DFT results

Calculations on NiTi4Zn (101) in P4/mmm, No. 123 (11.4 Å thick film) with hybrid DFT (HSE06) yield a work function of 3.14 eV.

With r2SCAN+SOC, we obtain for the (001) surface of BaPdIn in P213 (10.7 Å film) a work function of 3.15 eV.

With DFT (PBEsol), we obtain for AsTiV (101) in P4/nmm, No. 129 (9.5 Å thick film) a work function of 3.31 eV.

Calculations on a (110) slab of iron monoaluminide (FeAl) in Imma, No. 74 (9.6 Å thick film) with r2SCAN+rVV10 yield a work function of 4.40 eV.

Calculations on the (11-20) surface of MgSc2Au4In in R-3m (9.4 Å film) with DFT (r2SCAN) yield a work function of 4.00 eV.

Calculations on EuGe3Ni (100) in I4mm, No. 107 (6.4 Å thick film) with DFT (r2SCAN) yield a work function of 4.01 eV.

With DFT (r2SCAN), we obtain for CoFe4NiPd2 (110) in P4mm, No. 99 (3.7 Å thick film) a work function of 4.64 eV.

Calculations on AgSr2 (001) in Pnma, No. 62 (11.1 Å thick film) with DFT-LDA yield a work function of 2.72 eV.

With hybrid DFT (HSE06), we obtain for FeN6Ti5 (010) in C2/m, No. 12 (8.9 Å thick film) (remark: not the ground state) a work function of 3.23 eV.

With hybrid DFT (HSE06), we obtain for CrMo4V4 (110) in I4/mmm, No. 139 (19.2 Å thick film) a work function of 4.71 eV.

Calculations on AsMgRu (10-10) in P-62m, No. 189 (5.8 Å thick film) with DFT (PBEsol) yield a work function of 4.24 eV.

Calculations on Ga4MoRh5 (101) in P4/mmm, No. 123 (11.3 Å thick film) with DFT (PBEsol) yield a work function of 4.11 eV.

With HISS, we obtain for As2In3P (10-10) in P-3m1, No. 164 (13.7 Å thick film) a work function of 4.73 eV.

Calculations on the (101) surface of TaNb9 in P4/mmm (9.6 Å film) with HISS yield a work function of 3.53 eV.

Calculations on Al2Cu3Ti (10-10) in P6_3/mmc, No. 194 (10.6 Å thick film) with hybrid DFT (HSE06) yield a work function of 4.30 eV.

Calculations on the (010) surface of Ta3Nb2VC6 in C2/m (14.0 Å film) with DFT (PBEsol) yield a work function of 3.96 eV.